DFT results

PBE disordered spins, mean field predicts that BaLaFe7 (R-3m, No. 166) (transition: Curie) has a mean-field Curie temperature from disordered spins of 1398 K.